Crystal, Space group, System, Functional, Work function [eV]
ThNi2P2, P4/nmm, "(100) surface, 8.1 Å film", DFT (r2SCAN), 4.00